First-principles data

formula & space group & theory & formation energy from the elements [eV atom⁻¹] \\
\hline
Tb(SeO3)F & P21/m & HSE06 & -2.48 \\